First-principles data

| compound | symmetry | case | method | thermal expansion anisotropy (α_max − α_min along the cell axes) from 300 K to 1200 K in MD with a universal potential [×10⁻⁶ K⁻¹] |
|---|---|---|---|---|
| BiLa2Te | I4_1/amd, No. 141 | temperature: 1200 | PET-MAD | 0.4 |